Calculated properties

Compound, Symmetry, Method, Bulk over shear modulus, Longitudinal sound speed [km/s], Transverse sound speed [km/s], Mean sound speed [km/s], Debye temperature [K], Minimum lattice thermal conductivity [W/(m K)]
NaMg(SO4)F, C2/c, DFT-r2SCAN, 1.70, 6.37, 3.66, 4.06, 537, 1.5